Calculated properties

PtAg3 (R-3m), (11-20) surface, 4.2 Å film by GGA-PBEsol -> workfunction 4.55 eV
Ni$_{2}$Co, (001)-oriented slab, about 12 Å thick ({111} on the underlying cubic axes), with Fe for the outermost Ni by GGA-PBEsol -> workfunction 5.32 eV
MgPb3SnS5 (R3m) by SCAN (remark: doubtful: it includes the strain energy of another functional's geometry) -> formation energy -0.75 eV per atom
TiNb$_{2}$Ta$_{3}$C$_{6}$ (P$\bar{1}$) by DFT-LDA -> electronic density of states near the Fermi level (within about 0.4 eV) 0.340 states/eV per atom
B$_{3}$P$_{2}$As (Pmm2), Si dopant on a B site (SiB) (site 2 of 4), 1 in 12 by GGA-PBEsol -> substitution energy 2.00 eV
Sb$_{2}$Te$_{5}$, neutral Te vacancy (VTe) (3-fold site) in a sheet, 35-atom cell, Sb-rich by GGA-PBEsol -> energy of formation 0.85 eV
Al$_{12}$Mo$_{2}$TiTa (I4/mmm), neutral Ta on the Mo site (TaMo), 32-atom cell, from the pure elements by PET-OMat-S (machine-learned potential) -> energy of formation -0.16 eV
SrS$_{3}$ (1 0 0) (Aea2), 6.7 Å film by DFT-LDA (remark: doubtful: it includes the strain energy of another functional's geometry) -> E$_{surf}$ 0.38 J/m^2
rock-salt HfN by LDA (VWN) -> electronic density of states near the Fermi level (within about 0.4 eV) 0.293 states/eV per atom
CuNa$_{5}$O$_{2}$Te (P4/mmm), As dopant on a Te site (AsTe), 1 in 4 by r²SCAN -> substitution energy 2.52 eV
MgBa$_{2}$SeO$_{6}$ (Fm$\bar{3}$m), neutral Mg vacancy (VMg), 40-atom cell, from the pure elements by r²SCAN -> energy of formation 7.11 eV
Sn$_{2}$Mg (1 0 0) (C2/m), 9.5 Å film by BLYP -> workfunction 3.75 eV